a-GaZnO (Ga:Zn = 2:1), Zn atom (bonded to 3 O; 3.70 Å from the defect) at an O vacancy (charge +2; the missing O was bonded to 1 Ga and 2 Zn; nearest metals Ga at 1.9 Å, Zn at 2.9 Å, Ga at 2.9 Å, Zn at 3.0 Å and Zn at 3.1 Å) / r2SCAN meta-GGA (remark: such values missed their lab check; a learned potential made the glass) / nuclear quadrupole coupling constant C_Q of ⁶⁷Zn: 58.2 MHz / EFG tensor asymmetry: 0.18
a-InZnO (In:Zn = 1:1), Zn atom (bonded to 4 O; 3.38 Å from the defect) at an O vacancy holding one H (charge +1; as H on metal; the missing O was bonded to 1 In and 3 Zn; nearest metals Zn at 1.9 Å, In at 1.9 Å, Zn at 2.1 Å, Zn at 2.6 Å and Zn at 3.3 Å) / HSE06 on r2SCAN geometries (remark: such values missed their lab check; a learned potential made the glass) / nuclear quadrupole coupling constant C_Q of ⁶⁷Zn: -9.9 MHz
amorphous InGaZnO4 (cooled at 270 K/ps), Zn atom (neighbours O at 1.87, 1.98, 2.04 and 2.31 Å; nearest metal Zn at 2.77 Å; 2.53 Å from the defect) at interstitial H (charge +1; as a hydroxyl; nearest metals Ga at 2.3 Å, Zn at 2.5 Å, Zn at 2.6 Å, Ga at 2.6 Å and Zn at 2.8 Å) / HSE06 on r2SCAN geometries (remark: such values missed their lab check; a learned potential made the glass; includes a lasting rearrangement of the glass) / nuclear quadrupole coupling constant C_Q of ⁶⁷Zn: 32.5 MHz / EFG tensor asymmetry: 0.89
a-InZnO (In:Zn = 1:3), Zn atom (bonded to 4 O; 3.86 Å from the defect) at interstitial H (charge -1; as a hydroxyl; nearest metals Zn at 2.4 Å, Zn at 2.5 Å, Zn at 2.6 Å, Zn at 2.6 Å and Zn at 2.7 Å) / r2SCAN meta-GGA (remark: such values missed their lab check; a learned potential made the glass; it may ionize in a larger cell; metals trap two of the electrons, and in HSE06 such forms are almost never as stable as charge +1) / nuclear quadrupole coupling constant C_Q of ⁶⁷Zn: 26.3 MHz / EFG tensor asymmetry: 0.60
amorphous In-Ga-Zn oxide (In:Ga:Zn = 1:1:4), Zn atom (bonded to 4 O; 2.62 Å from the defect) at interstitial H (charge -1; as H on metal; nearest metals Zn at 1.7 Å, In at 1.8 Å, Zn at 2.6 Å, Ga at 3.2 Å and Zn at 3.2 Å) / HSE06 on r2SCAN geometries (remark: such values missed their lab check; a learned potential made the glass; usually not the lowest form at this charge) / nuclear quadrupole coupling constant C_Q of ⁶⁷Zn: 20.9 MHz
amorphous In-Ga-Zn-O (In:Ga:Zn = 2:2:1), Zn atom (bonded to 4 O at 1.97 to 2.04 Å), sample 5, generated by quenching, no defect introduced / r2SCAN meta-GGA (remark: such values missed their lab check; a learned potential made the glass) / nuclear quadrupole coupling constant C_Q of ⁶⁷Zn: -11.2 MHz / EFG tensor asymmetry: 0.52
amorphous In-Ga-Zn-O (In:Ga:Zn = 5:1:3), Zn atom (bonded to 4 O; 2.24 Å from the defect) at interstitial H (charge +1; as a hydroxyl; nearest metals Zn at 2.2 Å, Ga at 2.4 Å, In at 2.5 Å, In at 2.8 Å and In at 2.9 Å) / r2SCAN meta-GGA (remark: such values missed their lab check; a learned potential made the glass) / nuclear quadrupole coupling constant C_Q of ⁶⁷Zn: 19.2 MHz / EFG tensor asymmetry: 0.54
amorphous In-Ga-Zn-O (In:Ga:Zn = 3:1:1), Zn atom (bonded to 4 O at 1.96 to 2.04 Å), sample 4, generated by quenching, no defect introduced / HSE06 on r2SCAN geometries (remark: such values missed their lab check; a learned potential made the glass) / nuclear quadrupole coupling constant C_Q of ⁶⁷Zn: 21.0 MHz
amorphous In-Ga-Zn-O (In:Ga:Zn = 1:3:2), Zn atom (bonded to 4 O at 1.92 to 2.08 Å), sample 2, generated by quenching, no defect introduced / HSE06 on r2SCAN geometries (remark: such values missed their lab check; a learned potential made the glass) / nuclear quadrupole coupling constant C_Q of ⁶⁷Zn: 23.5 MHz
amorphous In-Ga-Zn-O (In:Ga:Zn = 2:1:3), Zn atom (bonded to 4 O; 3.69 Å from the defect) at an O vacancy holding one H (charge +1; as H on metal; the missing O was bonded to 2 In, 1 Ga and 1 Zn; nearest metals In at 2.1 Å, In at 2.3 Å, Ga at 2.3 Å, Zn at 3.0 Å and Zn at 3.4 Å) / r2SCAN meta-GGA (remark: such values missed their lab check; a learned potential made the glass; the sign means little, as η is near 1) / nuclear quadrupole coupling constant C_Q of ⁶⁷Zn: 13.0 MHz / EFG tensor asymmetry: 0.95
amorphous In-Ga-Zn-O (In:Ga:Zn = 1:1:2), Zn atom (bonded to 3 O and 1 H; to 4 O without the defect; 1.71 Å from the defect) at an O vacancy holding one H (charge -1; as H on metal; the missing O was bonded to 1 Ga and 2 Zn; nearest metals Ga at 1.8 Å, Zn at 2.0 Å, Zn at 2.6 Å, Zn at 3.2 Å and Zn at 3.7 Å) / LAK on r2SCAN geometries (remark: such values missed their lab check; a learned potential made the glass; it may ionize in a larger cell; metals trap two of the electrons, and in HSE06 such forms are almost never as stable as charge +1; includes a lasting rearrangement of the glass) / nuclear quadrupole coupling constant C_Q of ⁶⁷Zn: -22.5 MHz
a-GaZnO (Ga:Zn = 1:2), Zn atom (bonded to 4 O; 3.08 Å from the defect) at an O vacancy holding two H (charge 0; as two H on metals; the missing O was bonded to 1 Ga and 3 Zn; nearest metals Zn at 1.6 Å, Ga at 1.9 Å, Zn at 1.9 Å, Zn at 3.0 Å and Zn at 3.2 Å) / r2SCAN meta-GGA (remark: such values missed their lab check; a learned potential made the glass) / nuclear quadrupole coupling constant C_Q of ⁶⁷Zn: 37.1 MHz / EFG tensor asymmetry: 0.32
amorphous Ga-Zn oxide (Ga:Zn = 1:1), Zn atom (neighbours O at 1.81, 1.90 and 1.90 Å; nearest metal Zn at 2.92 Å; 2.35 Å from the defect) at an O vacancy (charge +2; the missing O was bonded to 1 Ga and 3 Zn; nearest metals Zn at 2.0 Å, Zn at 2.3 Å, Zn at 2.5 Å, Ga at 3.2 Å and Ga at 3.2 Å) / HSE06 on r2SCAN geometries (remark: such values missed their lab check; a learned potential made the glass; includes a lasting rearrangement of the glass) / nuclear quadrupole coupling constant C_Q of ⁶⁷Zn: 56.2 MHz / EFG tensor asymmetry: 0.53
amorphous In-Ga-Zn-O (In:Ga:Zn = 3:1:2), Zn atom (bonded to 4 O at 1.88 to 2.17 Å), sample 5, generated by quenching, no defect introduced / LAK on r2SCAN geometries (remark: such values missed their lab check; a learned potential made the glass) / nuclear quadrupole coupling constant C_Q of ⁶⁷Zn: 39.9 MHz
amorphous In-Ga-Zn-O (In:Ga:Zn = 2:1:1), Zn atom (bonded to 4 O; 3.89 Å from the defect) at an O vacancy (charge +2; the missing O was bonded to 3 In and 1 Zn; nearest metals In at 2.1 Å, In at 2.4 Å, Zn at 2.5 Å, In at 2.8 Å and Zn at 3.1 Å) / r2SCAN meta-GGA (remark: such values missed their lab check; a learned potential made the glass; includes a lasting rearrangement of the glass; the sign means little, as η is near 1) / nuclear quadrupole coupling constant C_Q of ⁶⁷Zn: -41.4 MHz / EFG tensor asymmetry: 0.91
amorphous In-Ga-Zn oxide (In:Ga:Zn = 4:1:1), Zn atom (bonded to 5 O; to 4 O without the defect; 2.82 Å from the defect) at interstitial H (charge +1; as a hydroxyl; nearest metals Zn at 2.2 Å, Zn at 2.3 Å, In at 2.7 Å, In at 2.7 Å and In at 2.8 Å) / LAK on r2SCAN geometries (remark: such values missed their lab check; a learned potential made the glass; includes a lasting rearrangement of the glass) / nuclear quadrupole coupling constant C_Q of ⁶⁷Zn: 15.6 MHz
a-InZnO (In:Zn = 1:5), Zn atom (bonded to 4 O; 3.88 Å from the defect) at an O vacancy (charge 0; the missing O was bonded to 4 Zn; nearest metals Zn at 1.4 Å, Zn at 1.7 Å, Zn at 2.1 Å, Zn at 2.5 Å and Zn at 3.6 Å) / r2SCAN meta-GGA (remark: such values missed their lab check; a learned potential made the glass; the sign means little, as η is near 1) / nuclear quadrupole coupling constant C_Q of ⁶⁷Zn: -8.3 MHz / EFG tensor asymmetry: 0.92
amorphous In-Ga-Zn oxide (In:Ga:Zn = 1:4:1), Zn atom (bonded to 5 O at 1.99 to 2.32 Å), defect-free, quenched sample 1 / LAK on r2SCAN geometries (remark: such values missed their lab check; a learned potential made the glass) / nuclear quadrupole coupling constant C_Q of ⁶⁷Zn: -12.1 MHz
amorphous In-Ga-Zn-O (In:Ga:Zn = 4:2:3), Zn atom (bonded to 4 O at 1.89 to 2.02 Å), sample 4, generated by quenching, no defect introduced / LAK on r2SCAN geometries (remark: such values missed their lab check; a learned potential made the glass) / nuclear quadrupole coupling constant C_Q of ⁶⁷Zn: -19.6 MHz
amorphous Ga-Zn oxide (Ga:Zn = 1:5), Zn atom (bonded to 4 O; 2.58 Å from the defect) at interstitial H (charge -1; as a hydroxyl; nearest metals Zn at 2.3 Å, Zn at 2.4 Å, Ga at 2.5 Å, Zn at 2.5 Å and Zn at 2.6 Å) / LAK on r2SCAN geometries (remark: such values missed their lab check; a learned potential made the glass; it may ionize in a larger cell; metals trap two of the electrons, and in HSE06 such forms are almost never as stable as charge +1; includes a lasting rearrangement of the glass) / nuclear quadrupole coupling constant C_Q of ⁶⁷Zn: -14.1 MHz
amorphous In-Zn oxide (In:Zn = 1:2), Zn atom (bonded to 4 O; 3.92 Å from the defect) at interstitial H (charge -1; as H on metal; nearest metals Zn at 1.6 Å, Zn at 1.8 Å, Zn at 2.3 Å, Zn at 3.1 Å and In at 3.3 Å) / LAK on r2SCAN geometries (remark: such values missed their lab check; a learned potential made the glass; usually not the lowest form at this charge; includes a lasting rearrangement of the glass) / nuclear quadrupole coupling constant C_Q of ⁶⁷Zn: -23.1 MHz